Formula  Space group  Method  V/N [A^3/atom]
RbBa2NpO5  Immm, #71  r²SCAN+U  19.8
PdPt7Ge2Bi2  I4/mmm, #139  r²SCAN  19.6
CrMnB3  Cmcm  r²SCAN  8.0
Zn3Ga8  Pm-3m  r²SCAN  18.1